Within DD-r2SCAN, an oxygen–aluminum divacancy in theta-alumina (global-minimum configuration found for each charge state) (remark: not checked against measurements) is found to have a transition level above valence band (+1/0) of 1.83 eV, a pressure coefficient of the transition level's height above the valence band (+1/0) of -16 meV/GPa and a pressure coefficient of the transition level's depth below the conduction band (+1/0) of 61 meV/GPa.